YSiO [R-3m], neutral Si vacancy, 24-atom cell by MS2 (remark: doubtful) → net spin moment of the cell 0.201 μB, largest spin moment on one atom 0.011 μB
wurtzite MgTe, W<sub>Mg</sub> defect, 1 in 36 by r²SCAN+D3(BJ)-ATM → net spin moment of the cell 4 μB, largest spin moment on one atom 2.719 μB
cubic perovskite BaNbO3 [Pm-3m], Mn substituting for Nb, 12.5% Mn by PBEsol (remark: doubtful) → net spin moment of the cell 3 μB
monoclinic Ir-Ag-Zn compound IrAg<sub>2</sub>Zn<sub>5</sub> [No. 12], Fe<sub>Ir</sub> defect, 1 in 4 by HISS (remark: doubtful) → net spin moment of the cell 2.517 μB
monoclinic magnesium zinc tin oxide MgZnSnO<sub>4</sub> [No. 8], V<sub>Sn</sub><sup>0</sup> defect (4-fold site), 28-atom cell by PBEsol → net spin moment of the cell 4 μB, largest spin moment on one atom 0.593 μB
MnCr2O8, neutral Mn-on-Cr antisite in a sheet, 33-atom cell by r2SCAN → net spin moment of the cell 10 μB, largest spin moment on one atom 2.600 μB
orthorhombic thallium gold sulfide Tl<sub>2</sub>Au<sub>4</sub>S<sub>3</sub> [No. 59], V<sub>Tl</sub><sup>0</sup> defect, 36-atom cell by PBE0 (remark: doubtful) → net spin moment of the cell 0.000 μB, largest spin moment on one atom 0.000 μB
BeGaAlSe4 [I-4], Pb substituting for Al, 1 in 8 by HSE06 (remark: doubtful) → net spin moment of the cell 1 μB
tetragonal Be<sub>2</sub>SeTe [No. 115], Be<sub>i</sub><sup>0</sup> defect, 32-atom cell by DD-RSH-CAM (remark: doubtful) → net spin moment of the cell 0.250 μB, largest spin moment on one atom 0.038 μB
rhombohedral cesium rubidium tin oxide CsRbSn<sub>2</sub>O<sub>3</sub> [No. 166], P<sub>O</sub> defect, 1 in 12 by r²SCAN+D3(BJ) (remark: doubtful) → net spin moment of the cell 0.333 μB, largest spin moment on one atom 0.155 μB
hexagonal barium aluminum nitride Ba<sub>3</sub>AlN<sub>3</sub> [No. 176], V<sub>Ba</sub><sup>0</sup> defect, 42-atom cell by DD-r²SCANH (remark: doubtful) → net spin moment of the cell 2 μB
AcFI<sub>2</sub>, Te<sub>I</sub> defect in a sheet, 1 in 18 by TASK → net spin moment of the cell 1 μB, largest spin moment on one atom 0.454 μB